DFT-r2SCAN predicts that Ca3Ag4Au3 (Pnma, No. 62) has a density of 8.58 g/cm³, an energy above competing phases of 44 meV/atom, a cohesive energy of 3.28 eV/atom and a states at Fermi level of 0.40 per eV per atom.

r²SCAN+rVV10 gives Cu5TeS4 (I-4m2) a density of 5.20 g/cm³, an energy above competing phases of 18 meV/atom, a cohesive energy of 3.78 eV/atom and a states at Fermi level of 0.81 per eV per atom.

r²SCAN+rVV10 predicts that BeSb2 (P42/ncm, No. 138) has a density of 5.17 g/cm³ and a cohesive energy of 3.06 eV/atom.

DFT-r2SCAN predicts that Zr5C3 (P21/m, No. 11) has a density of 6.25 g/cm³, a cohesive energy of 7.22 eV/atom and a states at Fermi level of 0.429 per eV per atom.

r²SCAN+rVV10 gives Cu5GaO3S (Pc, No. 7) a density of 6.27 g/cm³, an energy above competing phases of 79 meV/atom and a cohesive energy of 4.32 eV/atom.

DFT-r2SCAN gives LiFe4N4 (P-4, No. 81) a density of 5.13 g/cm³, an energy above competing phases of 86 meV/atom, a cohesive energy of 4.53 eV/atom and a states at Fermi level of 0.56 per eV per atom.

r²SCAN+U gives YCoMnF7 (P212121, No. 19) a density of 4.45 g/cm³.

r²SCAN+rVV10 predicts that ZnPtS2 (Pnnm) has a density of 7.24 g/cm³, an energy above competing phases of 96 meV/atom and a cohesive energy of 4.14 eV/atom.

r²SCAN+rVV10 predicts that ZnGeSb2 (P21/m, No. 11) has a density of 5.61 g/cm³, an energy above competing phases of 53 meV/atom, a cohesive energy of 2.82 eV/atom and a states at Fermi level of 0.02 per eV per atom.

DFT-r2SCAN predicts that Sc5Si6 (Cmmm, No. 65) has a density of 3.34 g/cm³, an energy above competing phases of 29 meV/atom, a cohesive energy of 5.13 eV/atom and a states at Fermi level of 0.37 per eV per atom.

DFT-r2SCAN predicts that Mg2NbN3 (C2/c) has a density of 4.14 g/cm³, an energy above competing phases of -165 meV/atom and a cohesive energy of 5.28 eV/atom.

r²SCAN+U+rVV10 predicts that Cr2VI6 (Pnnm, No. 58) has a density of 5.18 g/cm³.

DFT-r2SCAN gives MgPdW2O8 (P42/mmc, No. 131) a density of 3.33 g/cm³, an energy above competing phases of 144 meV/atom and a cohesive energy of 5.76 eV/atom.

DFT-r2SCAN predicts that ScGaN2 (P63mc) has a density of 5.05 g/cm³ and a cohesive energy of 5.34 eV/atom.

In the lab, NdCrO3 (Pnma) shows a density of 7.088 g/cm³ (perovskite, from unit-cell volume). DFT-r2SCAN gives perovskite NdCrO3 a density of 7.05 g/cm³ and an energy above competing phases of -116 meV/atom.

r²SCAN+rVV10 predicts that SiB2O5 (P4122) (no spin) has a density of 2.16 g/cm³ and a cohesive energy of 6.66 eV/atom.

DFT-r2SCAN predicts that LaFe4Sb12 (Im-3) has a density of 7.84 g/cm³, an energy above competing phases of 46 meV/atom, a cohesive energy of 3.26 eV/atom and a states at Fermi level of 0.23 per eV per atom.

DFT-r2SCAN gives CoAgGe (I4/mmm) a density of 8.62 g/cm³, an energy above competing phases of 304 meV/atom, a cohesive energy of 3.59 eV/atom and a states at Fermi level of 0.43 per eV per atom.

DFT-r2SCAN predicts that CoGe7 (P4/mmm) has a density of 6.63 g/cm³, an energy above competing phases of 329 meV/atom, a cohesive energy of 3.68 eV/atom and a states at Fermi level of 0.34 per eV per atom.

r²SCAN+rVV10 gives Cu2SiO3(SeO3) (P1, No. 1) a density of 4.37 g/cm³, an energy above competing phases of 48 meV/atom and a cohesive energy of 4.73 eV/atom.

r²SCAN+U gives Ni2FeRuO6 (R3, No. 146) a density of 6.07 g/cm³ and an energy above competing phases of 10 meV/atom.

In the lab, In2Te3 (F-43m) shows a cohesive energy of 2.72 eV per atom (heats of formation). In the lab, In2Te3 (fcc, F-43m) shows a density of 5.78 g/cm³. r²SCAN+rVV10 predicts that In2Te3 (R3m) has a density of 5.90 g/cm³ and a cohesive energy of 2.95 eV/atom.

r²SCAN+rVV10 predicts that Cr2RuS5 (Cc, No. 9) has a density of 4.66 g/cm³, a cohesive energy of 4.42 eV/atom and a states at Fermi level of 0.279 per eV per atom.

DFT-r2SCAN predicts that Zn2Fe3N3 (P63/mmc, No. 194) has a density of 5.74 g/cm³, a cohesive energy of 3.85 eV/atom and a states at Fermi level of 0.396 per eV per atom.